Compound	Space group	Method	Crystallographic density D<sub>x</sub> [g/cm3]	E<sub>hull</sub> (compound itself excluded from the hull) [meV atom⁻¹]	Cohesive energy [eV per atom]	N(E<sub>F</sub>) [per eV per atom]
SrEuNi4P4	P4/mmm	r²SCAN	6.30	2	4.53	0.60